Computed values

Q: What does perturbation theory for phonon-assisted absorption (PBEsol, moved to HSE06's band edges) give for In₂SiCl₆ in Fm-3m?
A: The coefficient of phonon-mediated optical absorption at photon energies slightly above the gap is 73.9 per cm and the phonon-assisted optical absorption coefficient α at 0.2 eV above the band gap (T = 10 K) is 20.9 per cm.